Simulation summary

compound, space group, case, functional, result
SrZnO2, Pnma, -, r2SCAN, ρ 5.58 g/cc; energy relative to competing phases -13 meV/atom; cohesive energy (E_coh) 4.54 eV atom⁻¹
N3Re2, No. 63, (010) surface, r2SCAN, work function φ 6.22 eV
AlAs2Cs2Li, No. 115, -, r2SCAN+rVV10, formation energy -0.74 eV atom⁻¹
Br6PaRb, No. 166, -, HSE06, theoretical minimum vertical gap between the valence and conduction bands 3.18 eV; theoretical band-gap energy (incl. SOC) 2.96 eV